First-principles data

Compound; Method; Remark; Bond cleavage energy at 0 K [eV]
gas-phase dissociation CoCl2(SMe2) → CoCl(SMe2) + Cl; r2SCAN-D4//ωB97X-D3(BJ); not checked against measurements; 3.63
gas-phase dissociation InMe(OH2) → In(OH2) + CH3; B2GP-PLYP-D3(BJ)//ωB97X-D3(BJ); not checked against measurements; 2.27